Within hybrid DFT (HSE06), SnHg2S2Br2 in P21/c, #14 is found to have a theoretical band gap of 2.69 eV.